Compound	Space group	System	Functional	Remark	Result
AlB₃N₄	#25	at 1 gigapascals	GFN1-xTB (tight binding)	-	volume 10.7 Å³/atom
ZrTiSiGe	Pmmm	-	PET-OMAD-S (machine-learned potential)	-	formation energy -0.58 eV/atom
K₂BiNbO₆	#225	-	SevenNet-l3i5 (machine-learned potential)	-	volume 14.3 Å³/atom
TaNb₃N₄	#156	-	DFT (PBEsol)	-	density of states within about 0.2 eV of the Fermi level 0.272 states/eV per atom
perovskite KMgF3	Pm-3m	-	HSE06@PBE	-	calculated smallest direct gap 9.827 eV
W₃VS₇Se	#156	-	PBE+D3(BJ)	-	volume 17.4 Å³/atom
L12 Ag₃In	-	-	PET-OMat-S (machine-learned potential)	-	lowest optical phonon at the zone centre (negative if imaginary) 84.55 cm⁻¹
ZnAl2	P-3m1	-3% biaxial strain in the (0001) plane, other dimensions held	DFT (PBE)	doubtful: the k-mesh, or the interpolation on it, may be too coarse	longest distance from Zn to its first shell of neighbours 2.806 Å